1. trigonal NbZrSTe3 (space group No. 156): r2SCAN+rVV10 K_0 32 GPa
2. trigonal TiWS2Se2 (space group No. 164): rVV10 K_0 48 GPa
3. tetragonal NbS (space group No. 109): DFT-PBEsol K_0 200 GPa
4. PbMgSn2Te4 (space group Cmmm): MACE-MPA-0 (machine-learned potential) K_0 38 GPa